DFT results

| Formula | Symmetry | Method | Remark | Electronic thermal conductivity from the Wiedemann–Franz law at room temperature [W m-1 K-1] | Bulk-to-shear modulus ratio | Longitudinal speed of sound [km s⁻¹] | Shear-wave speed c$_s$ [km s⁻¹] | Debye velocity [km s⁻¹] | Debye temperature [K] | Theoretical minimum κ$_L$ [W m-1 K-1] |
|---|---|---|---|---|---|---|---|---|---|---|
| TaNi$_2$P$_2$ | #164 | r2SCAN | metallic, and in good metals electrons carry most of the heat | 32 | 3.00 | 5.72 | 2.75 | 3.09 | 388 | 1.1 |
| AgZnAl2 | R-3m | r2SCAN | metallic, and in good metals electrons carry most of the heat | 92 | 2.61 | 4.92 | 2.48 | 2.78 | 329 | 0.87 |